r2SCAN + spin-orbit coupling run on Ir3 Mn1 Si4 Y2 (P-4m2) finished: magnetocrystalline anisotropy K = -3.42 MJ/m³, magneto-crystalline anisotropy energy E_MCA = -3.6 meV per magnetic atom
r2SCAN + spin-orbit coupling run on manganese diselenide (R-3m) finished: magnetocrystalline anisotropy K = 1.07 MJ/m³, magneto-crystalline anisotropy energy E_MCA = 0.43 meV per magnetic atom, anisotropy field Ba = 5.0 T, dimensionless magnetic hardness (κ) = 2.14, theoretical maximum energy product = 59 kJ/m³
r2SCAN + spin-orbit coupling run on Ti6Fe5Ga (Immm) finished: magnetocrystalline anisotropy K = 0.028 MJ/m³, magneto-crystalline anisotropy energy E_MCA = 0.0058 meV per magnetic atom
r2SCAN + spin-orbit coupling run on Co1 Cu1 Mg1 (Imma) finished: magnetocrystalline anisotropy K = 0.30 MJ/m³, magneto-crystalline anisotropy energy E_MCA = 0.077 meV per magnetic atom
r2SCAN + spin-orbit coupling run on Fe2 Ir9 Ru1 (P4/mmm) finished: magnetocrystalline anisotropy K = 0.21 MJ/m³, magneto-crystalline anisotropy energy E_MCA = 0.11 meV per magnetic atom
r2SCAN + spin-orbit coupling run on LaCo4Zn8 (I4/mmm) finished: magnetocrystalline anisotropy K = 0.10 MJ/m³, magneto-crystalline anisotropy energy E_MCA = 0.030 meV per magnetic atom
r2SCAN + spin-orbit coupling run on Co1 Cr1 Ti2 (P4/mmm) finished: magnetocrystalline anisotropy K = 0.012 MJ/m³, magneto-crystalline anisotropy energy E_MCA = 0.0020 meV per magnetic atom
r2SCAN + spin-orbit coupling run on Ba2YFe3O8 (P4/mmm) finished: magnetocrystalline anisotropy K = -0.57 MJ/m³, magneto-crystalline anisotropy energy E_MCA = -0.22 meV per magnetic atom
r2SCAN + spin-orbit coupling run on FeCuSb (C2/m) finished: magnetocrystalline anisotropy K = 0.72 MJ/m³, magneto-crystalline anisotropy energy E_MCA = 0.22 meV per magnetic atom
r2SCAN + spin-orbit coupling run on Co1 Nb1 Rh1 Zn1 (F-43m) finished: magnetocrystalline anisotropy K = -1.13 MJ/m³, magneto-crystalline anisotropy energy E_MCA = -0.39 meV per magnetic atom
r2SCAN + spin-orbit coupling run on Hf1 O7 Si2 V1 (C2) finished: magnetocrystalline anisotropy K = 0.012 MJ/m³, magneto-crystalline anisotropy energy E_MCA = 0.0099 meV per magnetic atom
r2SCAN + spin-orbit coupling run on Al1 Co6 Mn5 (Cmmm) finished: magnetocrystalline anisotropy K = 0.022 MJ/m³, magneto-crystalline anisotropy energy E_MCA = 0.0017 meV per magnetic atom
r2SCAN + spin-orbit coupling run on Co4 Pd1 Pt4 (I4/mmm) finished: magnetocrystalline anisotropy K = 2.95 MJ/m³, magneto-crystalline anisotropy energy E_MCA = 0.56 meV per magnetic atom, anisotropy field Ba = 8.1 T, dimensionless magnetic hardness (κ) = 2.11, theoretical maximum energy product = 166 kJ/m³
r2SCAN + spin-orbit coupling run on FeCo2RhN (P4/mmm) finished: magnetocrystalline anisotropy K = 0.84 MJ/m³, magneto-crystalline anisotropy energy E_MCA = 0.095 meV per magnetic atom, anisotropy field Ba = 1.3 T, dimensionless magnetic hardness (κ) = 0.64, theoretical maximum energy product = 512 kJ/m³
r2SCAN + spin-orbit coupling run on CoNi14In (Amm2) finished: magnetocrystalline anisotropy K = 0.090 MJ/m³, magneto-crystalline anisotropy energy E_MCA = 0.0067 meV per magnetic atom, anisotropy field Ba = 0.32 T, dimensionless magnetic hardness (κ) = 0.47, theoretical maximum energy product = 101 kJ/m³
r2SCAN + spin-orbit coupling run on Co1 Ru1 Sc1 Y1 (F-43m) finished: magnetocrystalline anisotropy K = -0.090 MJ/m³, magneto-crystalline anisotropy energy E_MCA = -0.040 meV per magnetic atom